H interstitial near the amorphous Al₂O₃/bixbyite In₂O₃(001) interface, site 7.3 Å deep in the bixbyite In₂O₃ from interface 1, bound to 1 O (charge +1) or to 2 In (charge -1) | HSE06 hybrid DFT (remark: one site in one model; this method missed its lab check) | isotropic HFCC (1H) of the atom with the largest spin population, charge state 0: 1228.0 MHz